Simulation summary

Compound & Space group & Functional & Result \\
\hline
As2Cs2O7Sr & C2/c & DFT-r2SCAN & formation energy per atom -2.06 eV atom⁻¹ \\
Ba2NaO & Cmme & r²SCAN+rVV10 & 5p-projected electron count per Ba site in the occupied bands 5.9; band center ε_5p − E_F of occupied Ba states -14.06 eV; 2p-projected electron count per O site in the occupied bands 5.2; band center ε_2p − E_F of occupied O states -3.81 eV \\
B4Mn & Pnnm & DFT-r2SCAN & elastic modulus c11 555 GPa; elastic modulus c12 82.7 GPa; elastic modulus c13 107 GPa; elastic modulus c22 938 GPa; elastic modulus c23 86.1 GPa; elastic modulus c33 538 GPa \\
ordered W0.25Mo0.75Fe2 & P3m1 & DFT-r2SCAN & net magnetization 1.59 T; spin polarization of the density of states at the Fermi level -1 % \\